At the r²SCAN level, an O atom (bonded to 1 In and 3 Zn; 3.58 Å from the defect) at an O vacancy holding one H (charge +1; as H on metal; the missing O was bonded to 1 Ga and 3 Zn; nearest metals Ga at 1.8 Å, Zn at 1.9 Å, Zn at 2.9 Å, Zn at 3.1 Å and Ga at 3.3 Å) in amorphous InGaZnO4 (cooled at 3 K/ps) (remark: not checked against measurements; a learned potential made the glass; includes a lasting rearrangement of the glass; without the cell's charged background, about 0.2 eV higher per unit of positive charge; with the core hole its sign may differ) shows an initial-state O 1s binding-energy shift (relative to its element's mean in the defect-free film) of 0.30 eV and an initial-state O 1s binding-energy shift (relative to the same atom without the defect) of -0.03 eV.